compound & symmetry & case & theory & result \\
\hline
Sn$_{3}$SiGe$_{2}$C$_{2}$ & No. 35 & - & optB88-vdW & volume 21.0 Å^3/atom \\
LaNbO$_{4}$ (lanthanum niobate) & No. 88 & - & PBE & ΔH$_{f}$ -3.13 eV atom⁻¹ \\
RhNiAs (100) & No. 129 & 3.6 Å thin film & PBE & workfunction 4.78 eV \\
CoCu$_{2}$ (001) & No. 139 & 11.0 Å thin film & LDA & electronic density of states near the Fermi level (within about 0.2 eV) 0.924 states/eV per atom; spin polarization near the Fermi level -64.27 %; largest single-site spin moment (m$_{max}$) 1.641 μ_B \\